formula, case, method, remark, mean tilt of the tails from the surface normal [degrees]
clean silver (111) surface, "ordered monolayer of the alcohol C4H10O (R-OH → RO* + ½ H2, R = butyl), 3.97 molecules per nm², 2 per cell", rev-vdW-DF2, this kind of calculation missed its lab check; such tilts were far too large, 48
clean copper (100) surface, "ordered monolayer of the thiol C11H22S (R-SH → RS* + ½ H2, R = undec-10-enyl), 4.51 molecules per nm², 2 per cell", rev-vdW-DF2, this kind of calculation missed its lab check; without the metal adatoms that real thiolates bind; such tilts were far too large, 37